Computed values

| crystal | functional | remark | result |
|---|---|---|---|
| SnS with Na impurities at 10^20.2 cm⁻³, grown at 600 °C under conditions corresponding to 0.7 on a scale from anion-poor (0) to anion-rich (1) | Our DFT code (r2SCAN) | - | log10 of the holes per cm³ 20.28; acceptor level 0.00141 eV; log10 of the solubility per cm³ 20.63; supersaturation -0.199 eV |
| WS2, doped with 10^20.7 cm⁻³ Nb, grown at 1100 °C with anion share 0.8 | HSE06 defect energies in mass action | - | log10 of the holes per cm³ 20.70; log10 of the solubility per cm³ 20.66; supersaturation 0.0325 eV |
| Ge, doped with 10^20.02 cm⁻³ Ga, grown at 650 °C | VASP (PBEsol with hybrid band edges) | - | log10 of the holes per cm³ 20.02; acceptor level 0.00817 eV; log10 of the compensating charge per cm³ 12.25 |
| SnSe, doped with 10^19.48 cm⁻³ Na, grown at 300 °C with anion share 1 | VASP (PBEsol) | - | log10 of the holes per cm³ 19.66; acceptor level 0.00147 eV; log10 of the solubility per cm³ 20.32; supersaturation -0.228 eV |
| GaP, doped with 10^18.1 cm⁻³ Zn, grown at 1000 °C with anion share 0 and 10^−2 bar of hydrogen, annealed at 500 °C | VASP (PBEsol with hybrid band edges) | - | log10 of the holes per cm³ 17.98; log10 of the compensating charge per cm³ 14.62; log10 of the solubility per cm³ 19.00; supersaturation -0.424 eV |
| GaSb with Zn impurities at 10^18.82 cm⁻³, grown at 500 °C under conditions corresponding to 0.7 on a scale from anion-poor (0) to anion-rich (1) | VASP (PBEsol with hybrid band edges) | - | log10 of the holes per cm³ 18.82; log10 of the solubility per cm³ 20.20; supersaturation -0.526 eV |
| CuI with Na impurities at 10^19.25 cm⁻³, grown at 250 °C under conditions corresponding to 0.6 on a scale from anion-poor (0) to anion-rich (1) | VASP (PBEsol with hybrid band edges) | - | log10 of the holes per cm³ 18.59; acceptor level 0.150 eV; log10 of the solubility per cm³ 16.31; supersaturation 0.305 eV |
| 4H-SiC, doped with 10^19.4 cm⁻³ Al, grown at 2000 °C with anion share 1 | HSE06 defect energies in mass action | - | log10 of the holes per cm³ 18.21; log10 of the compensating charge per cm³ 15.25; log10 of the solubility per cm³ 20.08; supersaturation -0.563 eV |
| MoS2, doped with 10^18.5 cm⁻³ Ta and 10^16.6 cm⁻³ O, grown at 600 °C with anion share 1 and 10^−4 bar of hydrogen, annealed at 600 °C | Our DFT code (r2SCAN) | hydrogen from H2 or its compound with the anion, whichever gives it the lower chemical potential | log10 of the holes per cm³ 18.02; acceptor level 0.0980 eV; supersaturation 0.0941 eV |
| CuScO2 (dopant: Mg, doping density: 10^20.7/cm³, growth: 1100 °C at anion share 1 and Cu share 0.5) | HSE06 defect energies in mass-action equilibrium | - | log10 of the holes per cm³ 20.00 |
| MgTe–45% ZnTe solid solution with 10^15.4 cm⁻³ Li doping, grown at 600 °C (anion share 1) | HSE (33% exact exchange) defect energies in mass action | - | log10 of the holes per cm³ 15.38; log10 of the compensating charge per cm³ 12.26 |
| 4H polytype of SiC containing 10^17.7 Ga dopant atoms/cm³ after 2200 °C growth in a 10^−3 bar hydrogen ambient with anion share 1 followed by annealing at 1250 °C | Our DFT code (r2SCAN) | hydrogen from H2 or its compound with the anion, whichever gives it the lower chemical potential | log10 of the holes per cm³ 17.07 |
| GaAs with Be impurities at 10^19 cm⁻³, grown at 875 °C under conditions corresponding to 0.8 on a scale from anion-poor (0) to anion-rich (1) | VASP (PBEsol with hybrid band edges) | - | log10 of the holes per cm³ 18.99; acceptor level 0.0202 eV; log10 of the solubility per cm³ 20.19; supersaturation -0.558 eV |
| gallium-doped silicon grown at 850 °C with a dopant concentration of 10^18.4 cm⁻³ | HSE (25% exact exchange in Si, 33% in Ge) defect energies in mass action | - | log10 of the holes per cm³ 18.20; supersaturation -0.379 eV |
| ZnTe with P impurities at 10^18.25 cm⁻³, grown at 550 °C under conditions corresponding to 0.45 on a scale from anion-poor (0) to anion-rich (1) | VASP (PBEsol with hybrid band edges) | - | log10 of the holes per cm³ 18.10; log10 of the compensating charge per cm³ 14.46; supersaturation 0.144 eV |
| hexagonal 4H-SiC grown at T = 2200 °C (anion share 1) and doped to 10^20.5 cm⁻³ with aluminum and to 10^19.8 cm⁻³ with germanium | VASP (PBEsol) | - | log10 of the holes per cm³ 20.50; acceptor level 0.160 eV; supersaturation -0.202 eV |
| GaP with Be impurities at 10^17.3 cm⁻³, grown at 750 °C under conditions corresponding to 0.3 on a scale from anion-poor (0) to anion-rich (1) | Our DFT code (r2SCAN) | - | log10 of the holes per cm³ 17.26; supersaturation -0.990 eV |
| ZnSe, doped with 10^20.7 cm⁻³ Ag, grown at 1000 °C with anion share 1 and 10^−1 bar of hydrogen, annealed at 500 °C | VASP (PBEsol with hybrid band edges) | - | log10 of the holes per cm³ 14.09; acceptor level 0.355 eV; supersaturation 0.269 eV |
| CuI–20% CuBr solid solution with 10^17.3 cm⁻³ Na doping, grown at 350 °C (anion share 0.4) | VASP (PBEsol with hybrid band edges) | - | log10 of the holes per cm³ 18.20; log10 of the compensating charge per cm³ 18.69 |
| WSe2 with Nb impurities at 10^20.6 cm⁻³, grown at 1100 °C under conditions corresponding to 0.6 on a scale from anion-poor (0) to anion-rich (1) | VASP (PBEsol with hybrid band edges) | - | log10 of the holes per cm³ 20.60; log10 of the solubility per cm³ 20.86; supersaturation -0.171 eV |
| GaSe with Cd impurities at 10^17.4 cm⁻³, grown at 750 °C under conditions corresponding to 1 on a scale from anion-poor (0) to anion-rich (1) | VASP (PBEsol) | - | log10 of the holes per cm³ 17.29; log10 of the compensating charge per cm³ 16; log10 of the solubility per cm³ 17.95; supersaturation -0.120 eV |
| BP incorporating 40% BAs and 10^17.15 beryllium atoms per cm³, grown at 900 °C with anion share 0 under a hydrogen pressure of 10^−3 bar and subsequently heat-treated at 575 °C | VASP (PBEsol) | - | log10 of the holes per cm³ 17.09; acceptor level 0.0608 eV; supersaturation -0.709 eV |
| GaAs with Mg impurities at 10^17.55 cm⁻³, grown at 700 °C under conditions corresponding to 0.5 on a scale from anion-poor (0) to anion-rich (1) | HSE (33% exact exchange) defect energies in mass action | - | log10 of the holes per cm³ 17.50; supersaturation -0.338 eV |
| GaAs–20% GaP solid solution with 10^16.7 cm⁻³ Be doping, grown at 1000 °C (anion share 0.4) | VASP (PBEsol with hybrid band edges) | - | log10 of the holes per cm³ 16.69; supersaturation -1.50 eV |